CaNi2P4 in Fddd by PBEsol+DMFT => largest lasting moment of a d shell in the paramagnet 0.061 μB, largest instantaneous moment of a d shell 0.966 μB, mass enhancement of the quasiparticles 1.160
Sc3Mn2PdGe3 in Amm2, (010) surface, 11.3 Å film by PBEsol+DMFT (remark: not the ground state) => largest lasting moment of a d shell in the paramagnet 3.422 μB, largest instantaneous moment of a d shell 3.589 μB